Q: What does r²SCAN+rVV10 give for the (1 0 0) rock salt scandium bismuthide surface?
A: The surface energy is 0.7 J/m^2.

Q: What does a hydrogen-like model (on r²SCAN+rVV10's band mass) give for Y on Cd's site in CdZn4Te4Se in Imm2 (remark: a hydrogen-like estimate)?
A: The donor ionisation energy E_C − E_D calculated with HSE06 is 0.02 eV and the deepest defect level from the nearest band edge (HSE06) is 0.02 eV.

Q: What does r²SCAN+rVV10 give for Rb2Se2S in Cmc21?
A: The shear modulus is 9 GPa and the Young modulus is 22 GPa.

Q: What does r²SCAN+U give for Mg9V10O24 in P-1?
A: The bulk elastic modulus is 171 GPa.

Q: What does DFT-r2SCAN give for Co2MnSn in Fm-3m?
A: The bulk elastic modulus is 173 GPa.

Q: What does DFT-r2SCAN give for LaNiGeH in P4/nmm?
A: The theoretical density is 6.83 g/cc, the E_compound − E_competing phases is -32 meV atom⁻¹, the crystal binding energy relative to isolated atoms is 4.45 eV/atom and the density of states at the Fermi energy is 0.58 per eV per atom.

Q: What does DFT-PBEsol give for the (1 1 1) TaNi6Ga surface in P4/mmm (NM calculation)?
A: The work function Φ is 4.8 eV.

Task: estimate the DFT-HSE06 result for LiCaSnN in I4mm.
Answer: calculated band gap 0.0 eV

Task: estimate the DFT-r2SCAN result for HfPd6Pb in P4/mmm.
Answer: theoretical density 13.01 g/cc, E_compound − E_competing phases -3 meV atom⁻¹, crystal binding energy relative to isolated atoms 4.83 eV/atom and density of states at the Fermi energy 0.17 per eV per atom

Task: estimate the DFT-r2SCAN result for ordered CdTe0.2Se0.8 in P3m1 (temperature: 300, doping: 20).
Answer: maximum n-type power factor at 300 K (τ = 10 fs) 1.2 μW/(cm K²), n-type PF_max (best axis, 300 K, τ = 10 fs) 1.2 μW/(cm K²), n-type PF_best/PF_worst at 300 K and the optimal doping for the best axis 1.1, conductivity effective mass at a hole concentration of 10²⁰ cm⁻³ and 300 K 0.88 mₑ, complexity factor N_v*K* at a hole doping level of 10²⁰ cm⁻³ and T = 300 K 0.7 and maximum p-type power factor at 300 K (τ = 10 fs) 3.2 μW/(cm K²)

Q: What does DFT-r2SCAN give for FeV2Se4 in C2/m?
A: The calculated band gap is 0.0 eV.

Task: estimate the DFT-HSE06 result for Mg2SnO4 in Pbam.
Answer: volume per atom 11 Å³ per atom

Task: estimate the DFT-r2SCAN result for ZrTa2C3 in P-3m1.
Answer: bulk elastic modulus 301 GPa

Q: What does DFT-r2SCAN give for barium disulfide in C2/c?
A: The shear modulus is 14 GPa and the Young modulus is 38 GPa.

Task: estimate the r²SCAN+rVV10 result for Ga2TeS2 in I41md.
Answer: theoretical density 4.34 g/cc, E_compound − E_competing phases -18 meV atom⁻¹ and crystal binding energy relative to isolated atoms 3.63 eV/atom

Task: estimate the RPA, on RPBE's structures result for the (0 0 1) Y4Sn2C surface in I4/mmm (sites: 1).
Answer: ΔE_H* (RPA) 0.43 eV, ΔE_ads of CO at the RPA level -0.44 eV and RPA adsorption energy of H relative to that of CO 0.86 eV

Q: What does r²SCANh give for TiSn15S32 in R-3m?
A: The magnetization M is 0.0 μ_B/atom.

Q: What does r²SCAN+rVV10 give for the (010) surface of Ga2AlN3 in Cmc21?
A: The surface energy is 2.3 J/m^2.

Task: estimate the HSE06, as a correction to r²SCAN+rVV10 result for the (100) surface of KNdCdTe3 in Cmcm (atoms: as cut, against: water) (remark: a learned potential puts a cut that couldn't be used 0.06 J/m² lower; 4f levels left out).
Answer: HSE06-calculated ionization energy (IE) 4.59 eV and HSE06 electron affinity 2.70 eV

Q: What does DFT-HSE06 give for Fe5(PO4)4 in P-1?
A: The volume per atom is 12 Å³ per atom.

Task: estimate the DFT-PBEsol result for Sc10In3Te3 in P-62m.
Answer: magnetization M 0.0 μ_B/atom

Task: estimate the r²SCAN+rVV10 result for ordered AlSb0.5As0.5 in P-4m2.
Answer: theoretical density 4.03 g/cc, E_compound − E_competing phases 37 meV atom⁻¹ and crystal binding energy relative to isolated atoms 3.72 eV/atom

Task: estimate the r²SCAN+rVV10 result for the (1 1 0) beta-zirconium molybdate surface.
Answer: depth of the valence band maximum below the vacuum level in semilocal DFT 9.86 eV and CBM depth below vacuum (semi-local functional) 6.53 eV

Task: estimate the r²SCAN+U result for LuSc7Cr8Te8O48 in P-1.
Answer: formation energy -2.3 eV/atom

Q: What does HSEsol give for Ca7PtSn4Se16 in P-1?
A: The formation energy is -1.3 eV/atom.

Q: What does r²SCAN+rVV10 give for TiSnSb in Fddd?
A: The theoretical density is 7.40 g/cc, the E_compound − E_competing phases is 14 meV atom⁻¹, the crystal binding energy relative to isolated atoms is 4.10 eV/atom and the density of states at the Fermi energy is 0.51 per eV per atom.

Q: What does DFT-r2SCAN give for LaNiP in P63/mmc?
A: The shear modulus is 47 GPa and the Young modulus is 125 GPa.

Task: estimate the DFT-r2SCAN result for Cu17Sn2 in R-3m.
Answer: bulk elastic modulus 130 GPa

Measurements on Ti2GeC (P63/mmc) find a density of 5.68 g/cm³ (theoretical density from lattice parameters).
Q: What does DFT-r2SCAN give for Ti2GeC MAX phase in P63/mmc?
A: The theoretical density is 5.63 g/cc, the E_compound − E_competing phases is -3 meV atom⁻¹, the crystal binding energy relative to isolated atoms is 6.10 eV/atom and the density of states at the Fermi energy is 0.39 per eV per atom.

Task: estimate the DFT-r2SCAN result for Zn3(BO3)2 in P-1.
Answer: theoretical density 4.19 g/cc, E_compound − E_competing phases 25 meV atom⁻¹ and crystal binding energy relative to isolated atoms 5.16 eV/atom

Task: estimate the DFT-r2SCAN result for the (001) surface of PtCuAl4 in P4/mmm.
Answer: surface energy 1.6 J/m^2

Task: estimate the r²SCAN+U result for CaNi(SO4)2 in C2/m.
Answer: formation energy -2.0 eV/atom